r²SCAN predicts that Ca1 Mg1 Se2 (space group C2/m) (remark: doubtful: the cell and its end members may not have kept one structure) has an enthalpy of mixing ΔH_mix from the P63mc end members MgSe and CaSe of 47.97 meV per atom.
r²SCAN predicts that Ca3 Mg1 Se4 (space group Imm2) (remark: doubtful: the cell and its end members may not have kept one structure) has an enthalpy of mixing ΔH_mix from the P63mc end members MgSe and CaSe of 42.25 meV per atom.